[DFT-r2SCAN] Gd2Cu (I4/mmm): incompressibility = 54 GPa